First-principles data

SrMg2Zn2Ge2 (space group R-3m, rhombohedral) | DFT (r2SCAN) | principal EFG component Vzz at the Sr site -0.53 ×10²¹ V/m² | Sr quadrupolar asymmetry parameter ηQ 0.00 | absolute value of eQV_zz/h at the strontium nucleus 3.91 MHz | highest NQR transition frequency for Sr 0.652 MHz | principal EFG component Vzz at the Mg site 0.10 ×10²¹ V/m² | Mg quadrupolar asymmetry parameter ηQ 0.00
WMoSeS3 (space group P-6m2, hexagonal) | r2SCAN+rVV10 | principal EFG component Vzz at the W site -18.3 ×10²¹ V/m² | W quadrupolar asymmetry parameter ηQ 0.00 | principal EFG component Vzz at the Se site -9.72 ×10²¹ V/m² | Se quadrupolar asymmetry parameter ηQ 0.00
La4AlSn8 (space group Pmm2, orthorhombic) | DFT (r2SCAN) | principal EFG component Vzz at the Al site 0.22 ×10²¹ V/m² | Al quadrupolar asymmetry parameter ηQ 0.66 | absolute value of eQV_zz/h at the aluminum nucleus 0.776 MHz | highest NQR transition frequency for Al 0.217 MHz
C15H14CuIN6O2 (space group P-1, triclinic) | r2SCAN+rVV10 | principal EFG component Vzz at the Cu site -4.50 ×10²¹ V/m² | Cu quadrupolar asymmetry parameter ηQ 0.91 | absolute value of eQV_zz/h at the copper nucleus 23.9 MHz | highest NQR transition frequency for Cu 13.5 MHz | principal EFG component Vzz at the I site 24.6 ×10²¹ V/m² | I quadrupolar asymmetry parameter ηQ 0.73
C4H8AgNO2S (space group P212121, orthorhombic) | r2SCAN+rVV10 | principal EFG component Vzz at the S site -23.4 ×10²¹ V/m² | S quadrupolar asymmetry parameter ηQ 0.69 | absolute value of eQV_zz/h at the sulfur nucleus 39.3 MHz | highest NQR transition frequency for S 21.1 MHz
K2CaPaSe4 (space group P2/m, monoclinic) | r2SCAN+rVV10 | principal EFG component Vzz at the Ca site 0.88 ×10²¹ V/m² | Ca quadrupolar asymmetry parameter ηQ 0.03 | absolute value of eQV_zz/h at the calcium nucleus 0.871 MHz | highest NQR transition frequency for Ca 0.187 MHz
EuZnGeS4 (space group Fddd) | DFT (r2SCAN) | principal EFG component Vzz at the Zn site 6.61 ×10²¹ V/m² | Zn quadrupolar asymmetry parameter ηQ 0.11 | absolute value of eQV_zz/h at the zinc nucleus 19.5 MHz | highest NQR transition frequency for Zn 5.84 MHz | principal EFG component Vzz at the Ge site 7.76 ×10²¹ V/m² | Ge quadrupolar asymmetry parameter ηQ 0.46
Cs2RbLaBr6 (space group P21/c, monoclinic) | r2SCAN+rVV10 | principal EFG component Vzz at the Cs site -2.76 ×10²¹ V/m² | Cs quadrupolar asymmetry parameter ηQ 0.43 | absolute value of eQV_zz/h at the cesium nucleus 0.229 MHz | highest NQR transition frequency for Cs 0.048 MHz | principal EFG component Vzz at the Rb site 1.62 ×10²¹ V/m² | Rb quadrupolar asymmetry parameter ηQ 0.11